Computed values

Task: estimate the r²SCAN result for Sr3N2 in Ia-3.
Answer: nearest-neighbour bond length d(Sr–N) 2.62 Å

Q: What does r²SCAN give for Er3BeCrS7 in P63?
A: The nearest-neighbour bond length d(Be–S) is 2.10 Å, the nearest-neighbour bond length d(Cr–S) is 2.39 Å and the nearest-neighbour bond length d(Er–S) is 2.64 Å.

Task: estimate the r2SCAN+rVV10 result for Pb2EuI6 in R-3m.
Answer: nearest-neighbour bond length d(Eu–I) 3.23 Å and nearest-neighbour bond length d(Pb–I) 3.24 Å

Task: estimate the r²SCAN result for CaCoRhP$_{2}$ in I$\bar{4}$m2.
Answer: nearest-neighbour bond length d(Co–P) 2.32 Å, nearest-neighbour bond length d(Rh–P) 2.32 Å and nearest-neighbour bond length d(Ca–P) 3.04 Å

Task: estimate the r²SCAN result for V$_{2}$Os$_{3}$Si$_{2}$ in R3m.
Answer: nearest-neighbour bond length d(V–Os) 2.41 Å and nearest-neighbour bond length d(Os–Si) 2.44 Å

Q: What does r2SCAN+U give for MnPO$_{4}$ in C2/c?
A: The nearest-neighbour bond length d(P–O) is 1.52 Å and the nearest-neighbour bond length d(Mn–O) is 1.87 Å.

Q: What does r²SCAN give for CaCu$_{2}$F$_{6}$ in I4/mmm?
A: The nearest-neighbour bond length d(Cu–F) is 1.84 Å and the nearest-neighbour bond length d(Ca–F) is 2.45 Å.

Task: estimate the r²SCAN result for Sr$_{2}$Au$_{4}$In$_{3}$Ge in P$\bar{4}$m2.
Answer: nearest-neighbour bond length d(Au–In) 2.70 Å, nearest-neighbour bond length d(Au–Ge) 2.73 Å and nearest-neighbour bond length d(Sr–In) 3.60 Å

Task: estimate the r2SCAN+U result for CuCr(PO4)2 in P21/m.
Answer: nearest-neighbour bond length d(P–O) 1.50 Å, nearest-neighbour bond length d(Cu–O) 1.87 Å and nearest-neighbour bond length d(Cr–O) 1.89 Å

Task: estimate the r2SCAN+U result for Cu$_{2}$CrO$_{4}$ in Fd$\bar{3}$m.
Answer: nearest-neighbour bond length d(Cr–O) 1.78 Å and nearest-neighbour bond length d(Cu–O) 2.07 Å

Task: estimate the r²SCAN result for Cs$_{3}$Rb$_{3}$AlF$_{8}$ in R$\bar{3}$m.
Answer: nearest-neighbour bond length d(Al–F) 1.83 Å, nearest-neighbour bond length d(Rb–F) 2.76 Å and nearest-neighbour bond length d(Cs–F) 2.93 Å

Q: What does r2SCAN+rVV10 give for Cd$_{2}$P$_{2}$Se$_{6}$ in C2/m?
A: The nearest-neighbour bond length d(P–Se) is 2.19 Å and the nearest-neighbour bond length d(Cd–Se) is 2.83 Å.

Task: estimate the r2SCAN+rVV10 result for FeZnSb$_{6}$ in C2/m.
Answer: nearest-neighbour bond length d(Fe–Sb) 2.53 Å and nearest-neighbour bond length d(Zn–Sb) 2.70 Å

Q: What does r2SCAN+rVV10 give for CsAg$_{2}$SbSe$_{4}$ in I222?
A: The nearest-neighbour bond length d(Sb–Se) is 2.50 Å, the nearest-neighbour bond length d(Ag–Se) is 2.53 Å and the nearest-neighbour bond length d(Cs–Se) is 3.57 Å.

Q: What does r²SCAN give for RhPt$_{6}$Sn in P4/mmm?
A: The distance between nearest platinum atoms is 2.77 Å, the nearest-neighbour bond length d(Rh–Pt) is 2.77 Å and the nearest-neighbour bond length d(Pt–Sn) is 2.81 Å.

Q: What does r²SCAN give for YCr$_{6}$P$_{4}$ in P$\bar{6}$m2?
A: The nearest-neighbour bond length d(Cr–P) is 2.38 Å and the nearest-neighbour bond length d(Y–P) is 2.86 Å.

Q: What does r²SCAN give for Ca$_{2}$YPt$_{4}$Ge$_{3}$ in P$\bar{4}$m2?
A: The nearest-neighbour bond length d(Pt–Ge) is 2.41 Å, the nearest-neighbour bond length d(Y–Pt) is 2.77 Å and the nearest-neighbour bond length d(Ca–Ge) is 3.24 Å.

Q: What does r²SCAN give for Cs$_{2}$LiF$_{3}$ in C2/m?
A: The nearest-neighbour bond length d(Li–F) is 1.86 Å and the nearest-neighbour bond length d(Cs–F) is 2.93 Å.

Task: estimate the r2SCAN+rVV10 result for La$_{4}$Bi$_{2}$O in I4/mmm.
Answer: nearest-neighbour bond length d(La–O) 2.40 Å and nearest-neighbour bond length d(La–Bi) 3.33 Å

Q: What does r²SCAN give for IrGa$_{2}$Sn in Cmcm?
A: The nearest-neighbour bond length d(Ir–Sn) is 2.62 Å and the distance between nearest gallium atoms is 2.63 Å.

Task: estimate the r²SCAN result for RaMn$_{2}$P$_{2}$ in I4/mmm.
Answer: nearest-neighbour bond length d(Mn–P) 2.45 Å and nearest-neighbour bond length d(Ra–P) 3.50 Å

Q: What does r²SCAN give for WFe$_{6}$Al$_{5}$ in Cmmm?
A: The nearest-neighbour bond length d(Fe–Al) is 2.47 Å and the nearest-neighbour bond length d(W–Fe) is 2.51 Å.

Task: estimate the r²SCAN result for La$_{5}$Al$_{2}$Ge$_{2}$ in Cmce.
Answer: distance between nearest aluminum atoms 2.60 Å and nearest-neighbour bond length d(La–Ge) 3.12 Å

Task: estimate the r²SCAN result for ordered YTe$_{0.25}$Se$_{0.5}$S$_{0.25}$ in P2/m.
Answer: nearest-neighbour bond length d(Y–S) 2.76 Å, nearest-neighbour bond length d(Y–Se) 2.79 Å and nearest-neighbour bond length d(Y–Te) 3.04 Å

Q: What does r²SCAN give for Ni$_{2}$RhZnC in P4/mmm?
A: The nearest-neighbour bond length d(Ni–C) is 1.88 Å, the nearest-neighbour bond length d(Rh–C) is 1.98 Å and the nearest-neighbour bond length d(Rh–Zn) is 2.66 Å.

Q: What does r²SCAN give for SrIn$_{4}$ in I4/mmm?
A: The distance between nearest indium atoms is 2.78 Å and the nearest-neighbour bond length d(Sr–In) is 3.74 Å.

Q: What does r2SCAN+U give for MgCoFe$_{2}$Ti$_{3}$(PO$_{4}$)$_{6}$ in P1?
A: The nearest-neighbour bond length d(P–O) is 1.49 Å, the nearest-neighbour bond length d(Ti–O) is 1.88 Å, the nearest-neighbour bond length d(Co–O) is 1.96 Å, the nearest-neighbour bond length d(Fe–O) is 2.06 Å and the nearest-neighbour bond length d(Mg–O) is 2.11 Å.

Task: estimate the r²SCAN result for Zr5Si2Te2 in Cmce.
Answer: distance between nearest silicon atoms 2.50 Å, nearest-neighbour bond length d(Zr–Si) 2.74 Å and nearest-neighbour bond length d(Zr–Te) 2.94 Å

Task: estimate the r2SCAN+rVV10 result for In$_{3}$Se in Cmmm.
Answer: nearest-neighbour bond length d(In–Se) 2.85 Å

Q: What does r2SCAN+rVV10 give for Ca$_{3}$Pd$_{2}$Bi$_{3}$ in Cmcm?
A: The nearest-neighbour bond length d(Pd–Bi) is 2.73 Å and the nearest-neighbour bond length d(Ca–Pd) is 3.24 Å.

Q: What does r²SCAN give for K3Ca2SbO6 in C2/m?
A: The nearest-neighbour bond length d(Sb–O) is 2.04 Å, the nearest-neighbour bond length d(Ca–O) is 2.37 Å and the nearest-neighbour bond length d(K–O) is 2.66 Å.

Q: What does r2SCAN+rVV10 give for Fr$_{2}$Mg$_{2}$Po$_{3}$ in C2/m?
A: The nearest-neighbour bond length d(Mg–Po) is 2.78 Å and the nearest-neighbour bond length d(Fr–Po) is 3.82 Å.